formula, system, method, remark, log10 of the forward rate constant from the adsorbed state (s⁻¹) at 250 °C
amorphous HfO2 with 6.7 OH per nm², "reaction acetone → acetone* (bound by its C and its O), 1.19 nm² cell, gas at 10 Pa", transition-state theory on ωB97M-V//r²SCAN+rVV10, r2SCAN+rVV10 missed its lab check on sticking probabilities; one patch of a glass that a learned potential made; with estimated vibrations, 6.2